DFT results

Crystal  Space group  Theory  avg. NN distance at the Co site (12 neighbors) [Å]
Pt2NiAgCo8  P2/m  DFT (PBEsol)  2.551
PdCo4  C2/m  r2SCAN meta-GGA  2.542
TaNb2Co2Al7  Cm  r2SCAN meta-GGA  2.717
CoAgCu2  P2/m  DFT (PBEsol)  2.611